amorphous HfO$_{2}$ surface with an OH density of 6.7 nm⁻², bis(ethylcyclopentadienyl)ruthenium adsorbed on a full inhibitor layer of trimethoxy(propyl)silane (bound by Si(nPr)(OMe)3 + H* → SiC5H13O2* + CH4O; 2.5 per nm²), less one molecule per cell,, surface cell area 1.19 nm², p = 10 Pa; transition-state theory on HSE06-D3(BJ)//r2SCAN+rVV10 (remark: not checked against measurements; one patch of a glass that a learned potential made; with estimated vibrations); log10 of the equilibrium fractional coverage by the intact molecule, ignoring reactions (250 °C): -4.4
CoCl2(10-14), reaction Co(NMe3)2* + 2 Cl* → Co vacancy + CoCl2(NMe3)2(g) at a top Co atom (originally bonded to 5 Cl), 1.49 nm² cell; ωB97M-V//r2SCAN+rVV10 (remark: not checked against measurements); desorption energy of the etch product: 1.94 eV
intermetallic PtAl (P2$_{1}$3, No. 198), free-standing 1.03 nm thick (110) film, 18-atomic-layer slab with two Al-terminated surfaces, each cleaved 0.65 Å above the underlying mixed Al–Pt layer; PBEsol on rescaled r2SCAN geometries (remark: this method missed its lab check on elements' work functions); work function: 4.66 eV
α-gallia, B on the O site (BO); DFT-r2SCAN (remark: a lower state may be missing); unpaired electrons (charge +1): 0.0
Al(CH$_{2}$CHCH$_{2}$)(CH$_{3}$)$_{2}$* dissociation into Al(CH$_{3}$)$_{2}$* and CH$_{2}$CHCH$_{2}$* on the Al/Co-terminated CoAl(110) surface; rev-vdW-DF2 (remark: this method missed its lab check; only an estimate, as no saddle converged); energy of the transition state relative to the gas-phase reactant: -2.63 eV
adsorbed CH on Rh(111); RPBE//rev-vdW-DF2 (remark: the same calculation in rev-vdW-DF2 missed its lab check); formation energy (against CH4(g) and H2(g)): 1.02 eV
C15 ZrMo2 (Fd-3m); DFT-HSE06 (remark: not checked against measurements); Fermi surface area summed over both spins: 23.7 Å⁻²; mean Fermi velocity: 7.39 ×10⁵ m/s; density of states at the Fermi level: 0.407 states/(eV atom)
methylated amorphous SiO$_{2}$ with 2.8 Si-CH$_{3}$/nm² and 1.4 OH/nm² (model of SiOCH), reaction O-[C3H9Si]* + Hf(NMe2)4 → O-Hf(NMe2)3* + [C3H9Si]NMe2 (Hf(NMe2)4 = tetrakis(dimethylamido)hafnium) at a full inhibitor layer of (dimethylamino)trimethylsilane (bound by SiMe3(NMe2) + H* → SiC3H9* + C2H7N; 0.7 per nm²), simulation cell cross-section 1.45 nm²; ωB97M-V//r2SCAN+rVV10 (remark: not checked against measurements; an unconfirmed saddle; one patch of a glass that a learned potential made; the slab may have a lower form); transition-state energy (relative to the separated reactants): 0.34 eV; activation barrier (from the adsorbed state): 1.30 eV
elementary step *SiH$_{3}$ → *SiH$_{2}$ + *H over Sc/Si-terminated ScSi(010) (lattice parameters ordered c < a < b); harmonic transition-state theory on rev-vdW-DF2 (remark: this method missed its lab check on barriers); log10 of the forward rate constant in s⁻¹ (200 °C): 10.7; log10 of the forward rate constant in s⁻¹ (300 °C): 10.9; log10 of the forward rate constant in s⁻¹ (400 °C): 11.1
isolated slab of 6 cation layers cleaved from bulk brookite TiO$_{2}$ parallel to (001), indices for (a, b, c) = (9.2, 5.4, 5.1) Å, 2 HF(ads) per 50 Å² on each side; one-shot HSE06 on r2SCAN+rVV10 orbitals and geometries (remark: not checked against measurements; these methods wrongly put other TiO2 phases below rutile); energy relative to the bulk rutile (P42/mnm) phase and free HF at 0 K: -31.5 meV per cation; energy of the crystal that it was cut from relative to the bulk rutile (P42/mnm) phase: -42.7 meV per cation
In-Ga-Zn oxide (amorphous, 2:3:1 metal atomic ratio), O atom (neighbours Zn at 1.95 Å (which has 4 O), In at 2.11 Å (5 O), In at 2.15 Å (5 O), In at 2.22 Å (6 O); 3.22 Å from the defect) at an O vacancy (charge +1; the missing O was bonded to 2 In, 1 Ga and 1 Zn; nearest metals In at 1.9 Å, Zn at 2.2 Å, In at 2.4 Å, Ga at 2.6 Å and Ga at 3.7 Å); LAK on r2SCAN geometries (remark: not checked against measurements; a learned potential made the glass; it may ionize in a larger cell; this form is never the stable one in HSE06); isotropic ¹⁷O hyperfine coupling: -53.6 MHz; principal ¹⁷O hyperfine value (smallest in size): -45.1 MHz; principal ¹⁷O hyperfine value (middle in size): -45.5 MHz; principal ¹⁷O hyperfine value (largest in size): -70.1 MHz
initially bare Si0.5Ge0.5(100), with buckled dimers (p(2×2)), after adsorbing 4.9 HCl per nm², removal of one surface atom as GeH(g), 1.23 nm^2 surface supercell; HSE06//r2SCAN+rVV10 (remark: not checked against measurements; a rebuilt layer, which a real surface needn't reach; an upper bound; one random arrangement of the alloy); removal energy (at the easiest site found, with any ligands taken from the surface): 5.21 eV
amorphous In-Ga-Zn oxide (In:Ga:Zn = 5:1:3), Zn atom (bonded to 4 O at 1.92 to 2.11 Å), defect-free, quenched sample 4; r2SCAN with semicore states (remark: such values missed their lab check; a learned potential made the glass); quadrupole coupling C_Q of ⁶⁷Zn: 25.6 MHz
clean stepped Si(001)-2×1 with rebonded SB steps, reaction AsH3(g) → AsH2* + H* (dissociative adsorption) at two neighbouring rebonded atoms at a step's foot (bare Si and bare Si), periodic surface cell, 4.73 nm²; transition-state theory on rev-vdW-DF2//r2SCAN+rVV10 (remark: r2SCAN+rVV10 missed its lab check on barriers; the steps were kept buckled, though a level form with spins is lower in some methods); log10 of the rate constant of crossing the barrier in s⁻¹ (from the adsorbed state, 800 °C): 11.7; log10 of the rate constant of crossing the barrier in s⁻¹ (from the adsorbed state, 1000 °C): 11.8
clean GaN(000-1)-2×2 with Ga adatoms, reaction SiH4(g) → SiH3* + H* (dissociative adsorption; SiH3 goes to the Ga adatom and H to the N rest atom) at an adatom and the nearest rest atom (bare Ga and bare N), 1.05 nm² cell; rev-vdW-DF2//r2SCAN+rVV10 (remark: r2SCAN+rVV10 missed its lab check on barriers; a lower path may exist); activation barrier (from the adsorbed state): 0.16 eV; transition-state energy (relative to the separated reactants): -0.15 eV; reverse barrier: 2.65 eV; overall barrier (largest rise from any state to a later one): 0.16 eV
scandium trialuminide (Pm$\bar{3}$m, No. 221), randomly placed Sc vacancies, 23% of Sc sites, equivalent to 5.8 per 100 total lattice sites, no thermal vibrations, isotropic average; LDA + Kubo-Greenwood on PBEsol geometries (remark: not checked against measurements); residual resistivity: 60.0 μΩ cm; residual resistivity per defect concentration: 10 μΩ cm per % of sites
gas-phase dissociation AlMe2F → AlMe2 + F; ωB97M-V//ωB97X-D3(BJ) (remark: not checked against measurements); bond dissociation energy at 0 K: 6.97 eV
AlEt3 adsorbed on amorphous Al2O3 with 7.2 F per nm², undissociated, 0.90 molecules/nm²; r2SCAN+rVV10 (remark: not checked against measurements; partly dissociated, with a bond stretched by over 18%; one small patch, and a learned potential made the glass; counts from the monomer, though the vapour can be largely dimers; the surface is metastable, as it has a lower form; a bond of the surface opens); adsorption energy (negative if bound): -1.69 eV
pseudomorphic Ru on Mo(110); DFT-PBEsol (remark: the same calculation in r2SCAN+rVV10 missed its lab check on wetting); energy per atom to add monolayer 1 from the unstrained bulk metal (negative if it wets): 0.02 eV; energy per atom to add monolayer 2 from the unstrained bulk metal: 0.54 eV; energy per atom to add monolayer 3 from the unstrained bulk metal: 0.32 eV; change in surface energy from the first monolayer, against the bulk metal: 0.06 J/m²; binding energy per atom of the first monolayer against free atoms (positive if bound): 7.74 eV; energy per atom to bury the first monolayer under the substrate's top layer: 0.43 eV
O vacancy with 2 of its neighboring O swapped for 2 N, near the a-HfO$_{2}$/a-In$_{3}$GaZn$_{2}$O$_{8}$ interface, depth in a-In$_{3}$GaZn$_{2}$O$_{8}$ = 0.5 Å, relative to interface 1; HISS (remark: one site in one model; one charge is only metastable; the glass itself may hold the carrier; a nearby site is lower; a lower state of another sort isn't counted; the defect moves or rebonds away from this site; includes a wider rearrangement of the stack; the same calculation in HSE06 missed its lab check); transition level above valence band of amorphous In3GaZn2O8 (+3/+2): 3.32 eV
gaseous P2, name: diphosphorus; r2SCAN-D4//ωB97X-D3(BJ) (remark: this method's mean absolute error is over its lab check's limit); vertical ionization energy: 10.59 eV
CoSi$_{2}$(111) (bare, Si-Co-Si termination), surface Si atom (bonded to 2 Co, and to 2 Cl and Ta of the adsorbate; 0.9 Å above the adsorbate-free surface's top heavy atom) beside reacted TaCl5 (split into Cl3Ta (on Co and Si), Cl (on Si) and Cl (on Co and Si)), surface coverage 0.91 nm⁻²; r2SCAN ΔSCF on r2SCAN+rVV10 geometries (remark: its lab check passed, but had no case like this; other products may be lower); core-level Si 2p3/2 binding energy (from the Fermi level, calibrated to one measured line): 100.19 eV; core-level Si 2p3/2 binding-energy shift (relative to the substrate's own line): 0.80 eV; initial-state part of the Si 2p3/2 shift (relative to the substrate's own line): 0.74 eV; final-state (screening) part of the Si 2p3/2 shift (relative to the substrate's own line): 0.06 eV
stack of monoclinic HfO2(010) between W(110) electrodes with 5.6 more O per nm², interface index 1; DFT-HSE06 (remark: one small model of the interface; this method failed its lab check on electron barriers); hole barrier from the Fermi level to the oxide's VBM: 4.23 eV
Co substituting for Al at the Σ3 (111)[1-10] symmetric tilt grain boundary in CsCl-type NiAl, 3.52 solute atoms per nm²; LDA + Landauer transport (remark: the same calculation in r2SCAN missed its lab check on pure metals' clean boundaries; what a magnetic solute adds depends strongly on the functional; may not be converged); specific resistance added to the clean boundary's: 0.509 fΩ m²; specific resistance: 1.19 fΩ m²; mean electron reflection probability: 56.3 %; Landauer conductance per area: 0.4744 ×10¹⁵ S/m²